DFT results

- Cl6 K1 Na1 Sn2 (R3, rhombohedral): PBEsol εs 17.9